formula & space group & case & theory & remark & result \\
\hline
methylated amorphous SiO₂ as a model for SiOCH, with 2.8 Si–CH₃ nm⁻² and 1.4 OH nm⁻² & - & reaction C-H* + RuO4 → C-(RuO4·H)* at a full inhibitor layer of acetic acid (bound by AcOH + OH* → C2H3O2* + H2O; 0.7 per nm²), 1.45 nm² surface unit cell & r2SCAN+rVV10 & one patch of a glass that a learned potential made; the slab may have a lower form & Bader charge of the reacting C atom at the transition state -0.85 e; Bader charge of the reacting H atom at the transition state 0.44 e \\
gas-phase reaction BHI2 → BHI + I & - & - & a collision-limit estimate on r2SCAN-D4//PBE0-D3(BJ) with Lindemann falloff & not checked against measurements & log10 of an upper bound on the rate constant in s⁻¹ (300 °C, in 100 Pa of N2) -17.7 \\
NiSi₂ & Fm3̄m & freestanding 0.76-nm-thick (110)-oriented thin film, 4-atomic-layer-thick film & r²SCAN & not checked against measurements & excess energy over the bulk crystal (0 K) 0.260 eV/atom; excess energy per nominal surface area (0 K) 1.22 J/m² \\
θ-TaN & P6̄m2 & migration of the Mn_Ta–V_Ta pair, path: the lowest for long-range travel within one plane & PBEsol & a rival form or path lies close; a doubtful electronic state; not checked against measurements & migration barrier at a hydrostatic volume change of -1.5% 3.278 eV; migration barrier at a hydrostatic volume change of +1.5% 3.081 eV; migration barrier at +2% biaxial strain in the (001) plane 2.822 eV; migration barrier at -1% strain under uniaxial stress along [100] in the most favourable orientation 3.132 eV; migration barrier at +1% strain under uniaxial stress along [100] in the most favourable orientation 3.085 eV \\
surface reaction CHOH(a) → CH(a) + OH(a) on Si-terminated MnP-structured RhSi(011) (axes b < a < c) & - & - & RPBE//rev-vdW-DF2 & - & activation barrier from the adsorbed reactant 0.61 eV \\
the gas-phase dissociation SnMeI3 → SnI3 + CH3 & - & - & ωB97M-V//ωB97X-D3(BJ) & not checked against measurements & bond dissociation energy at 0 K 2.65 eV \\
gas-phase dissociation ReMe4⁺ → ReMe3⁺ + CH3 & - & - & ωB97M-V//ωB97X-D3(BJ) & not checked against measurements & dissociation energy at 0 K 3.04 eV \\
bixbyite In2O3 & Ia-3 & C on O's site & DD-RSH-CAM & the host's gap may be too wide & transition level above valence band (+4/+2) 3.30 eV; transition level below conduction band (+4/+2) 0.37 eV; transition level above valence band (+2/-1) 3.52 eV; transition level below conduction band (+2/-1) 0.16 eV \\